formula  space group  system  method  remark  result
diamond cubic Si  Fd-3m, #227  Gd at a substitutional site (Gd(Si))  r2SCAN with HSE06 band edges  not converged with the cell's size; a charge may not be stable; this method missed its lab check on levels  no-phonon line energy for hole trapping by the defect in charge state -1 0.72 eV
2H-WS₂  P6₃/mmc, #194  substitutional Ga impurity at the W site (Ga(W))  r2SCAN+rVV10 with HSE06 band edges  a lower state may be missing; this method missed its lab check on levels  zero-phonon transition energy for electron capture by the q = 0 defect 1.07 eV; dFC (electron capture, initial charge state 0) 0.07 eV; emission FWHM at room temperature for electron capture in charge state 0 0.14 eV